crystal; symmetry; case; method; net unpaired spin inside the atomic Voronoi polyhedron [electrons]
monoclinic HfO2; P2_1/c, monoclinic; pair made of substitutional niobium on the hafnium site and substitutional strontium on the hafnium site, charge -2, spin 1/2, about C1 symmetry, nucleus: O with 1 Hf at 1.98 Å, 1 Nb at 1.99 Å and 1 Sr at 2.43 Å, 1.99 Å from the atom with the most spin; r2SCAN on HSE06 geometries; 0.043